DFT results

Q: What does r2SCAN give for the (201) surface of Ba3SrO4 (space group Cmmm) (ending in Ba3SrO4 over Ba3SrO4)?
A: The E_surf is 0.4 J m⁻².